{"formula": "La5Zn4", "sg": "C2/m", "xc": "r²SCAN", "log-log slope of magnetic moment versus volume": 2.16, "B [GPa]": 36.5}
{"formula": "V12AuGa3", "sg": "Pmmm", "xc": "r²SCAN", "log-log slope of magnetic moment versus volume": 4.06, "B [GPa]": 139}
{"formula": "Ti4Fe3Ni", "sg": "Pmmm", "xc": "r²SCAN", "log-log slope of magnetic moment versus volume": 5.01, "B [GPa]": 130}
{"formula": "Ca2FeNi3As4", "sg": "P-4m2", "xc": "r²SCAN", "log-log slope of magnetic moment versus volume": 0.71, "B [GPa]": 102}
{"formula": "Ti3CrB4", "sg": "Pmmm", "xc": "r²SCAN", "log-log slope of magnetic moment versus volume": 2.65, "B [GPa]": 214}
{"formula": "Yb4Bi3", "sg": "I-43d", "experiment": "bulk modulus 32 GPa (anti-Th3P4, polycrystal, 298 K, high-pressure X-ray diffraction)", "xc": "r2SCAN+rVV10", "log-log slope of magnetic moment versus volume": 0.18, "B [GPa]": 47.3}
{"formula": "Ni8RuS8", "sg": "Fm-3m", "xc": "r²SCAN", "log-log slope of magnetic moment versus volume": 1.00, "B [GPa]": 138}
{"formula": "La2NiScS5", "sg": "Cmc21", "xc": "r²SCAN", "log-log slope of magnetic moment versus volume": 0.57, "B [GPa]": 81.9}
{"formula": "MnPd8Al2", "sg": "C2/m", "xc": "r²SCAN", "log-log slope of magnetic moment versus volume": 0.26, "B [GPa]": 164}
{"formula": "Y8Ti", "sg": "I4/mmm", "xc": "r²SCAN", "log-log slope of magnetic moment versus volume": 2.31, "B [GPa]": 38.2}
{"formula": "Fe4Co", "sg": "Fmmm", "xc": "r²SCAN", "log-log slope of magnetic moment versus volume": 0.47, "B [GPa]": 191}
{"formula": "VCu4Zn5", "sg": "P4/mmm", "xc": "r²SCAN", "log-log slope of magnetic moment versus volume": 1.85, "B [GPa]": 130}
{"formula": "TaVMoIr", "sg": "F-43m", "xc": "r²SCAN", "log-log slope of magnetic moment versus volume": 5.86, "B [GPa]": 253}
{"formula": "Ti6RhIr", "sg": "Cmmm", "xc": "r²SCAN", "log-log slope of magnetic moment versus volume": 1.61, "B [GPa]": 158}
{"formula": "Hf2IrIn", "sg": "P4/mmm", "xc": "r²SCAN", "log-log slope of magnetic moment versus volume": 3.87, "B [GPa]": 139}
{"formula": "Ta3Fe3N", "sg": "Fd-3m", "xc": "r²SCAN", "log-log slope of magnetic moment versus volume": 0.96, "B [GPa]": 241}
{"formula": "EuPd2As2", "sg": "I4/mmm", "xc": "r²SCAN", "log-log slope of magnetic moment versus volume": 0.03, "B [GPa]": 96.3}
{"formula": "VPd5Al", "sg": "P4/mmm", "xc": "r²SCAN", "log-log slope of magnetic moment versus volume": 2.09, "B [GPa]": 163}
{"formula": "Co3Ni8", "sg": "C2/m", "xc": "r²SCAN", "log-log slope of magnetic moment versus volume": 0.53, "B [GPa]": 220}
{"formula": "Sc6InSn", "sg": "P4/mmm", "xc": "r²SCAN", "log-log slope of magnetic moment versus volume": 0.23, "B [GPa]": 67.6}
{"formula": "NbMnFeSn", "sg": "F-43m", "xc": "r²SCAN", "log-log slope of magnetic moment versus volume": 1.31, "B [GPa]": 134}
{"formula": "AgMnTaS4", "sg": "Imma", "xc": "r²SCAN", "log-log slope of magnetic moment versus volume": 0.28, "B [GPa]": 69.7}
{"formula": "AgIr5S8", "sg": "F-43m", "xc": "r²SCAN", "log-log slope of magnetic moment versus volume": 0.14, "B [GPa]": 133}
{"formula": "Ni2(SO4)3", "sg": "R-3", "xc": "r2SCAN+U", "log-log slope of magnetic moment versus volume": 1.57, "B [GPa]": 41.2}
{"formula": "Zr5Fe4Ag", "sg": "P4/mmm", "xc": "r²SCAN", "log-log slope of magnetic moment versus volume": 2.62, "B [GPa]": 119}
{"formula": "Na2CuRhO4", "sg": "P2/m", "xc": "r²SCAN", "log-log slope of magnetic moment versus volume": 0.03, "B [GPa]": 127}
{"formula": "Ba2Cr2OSe2F2", "sg": "I4/mmm", "xc": "r²SCAN", "log-log slope of magnetic moment versus volume": 0.19, "B [GPa]": 66.1}
{"formula": "HfTaFeCo", "sg": "F-43m", "xc": "r²SCAN", "log-log slope of magnetic moment versus volume": 2.19, "B [GPa]": 181}
{"formula": "Ti2MnNiRh2Al2", "sg": "P-4m2", "xc": "r²SCAN", "log-log slope of magnetic moment versus volume": 18.7, "B [GPa]": 198}
{"formula": "Sc2MnGe2", "sg": "C2/m", "xc": "r²SCAN", "log-log slope of magnetic moment versus volume": 0.78, "B [GPa]": 93.7}
{"formula": "Ba2Sr5Zn", "sg": "Pbam", "xc": "r²SCAN", "log-log slope of magnetic moment versus volume": 0.31, "B [GPa]": 12.3}
{"formula": "VOSe", "sg": "P3m1", "xc": "r2SCAN+rVV10", "log-log slope of magnetic moment versus volume": 0.28, "B [GPa]": 37.4}